When SnO (P4/nmm) is measured, the smallest direct gap is 2.27 eV and the band gap is 0.7 eV. With DFT-HSE06, we obtain for SnO (space group #29) a calculated minimum direct band gap of 2.77 eV, a calculated SOC-corrected band gap of 2.21 eV and a calculated lowest direct energy gap with spin–orbit effects of 2.73 eV.
With DFT-HSE06, we obtain for NdLaNa2Se4 (space group #10) (remark: 4f levels left out) a calculated minimum direct band gap of 2.68 eV.